With r2SCAN molecular dynamics, we obtain for one impact of a neutral 25 eV He atom on adsorbate-free buckled-dimer Si(100)-p(2×2) surface (incident along the normal, on a line that passes 1.79 Å from Si at the top and 0.84 Å from Si 1.4 Å below the top, slab at 0 K, depths below the host's highest atom, negative above it) (remark: one trajectory, not a mean) a projectile's kinetic energy 0.4 fs into the simulation of 24.93 eV, a projectile's kinetic energy 2.3 fs into the simulation of 24.73 eV, a projectile's kinetic energy 4.1 fs into the simulation of 24.15 eV, a projectile's kinetic energy 6.1 fs into the simulation of 22.91 eV, a projectile's kinetic energy 8.1 fs into the simulation of 21.09 eV and a projectile's kinetic energy 10.1 fs into the simulation of 17.76 eV.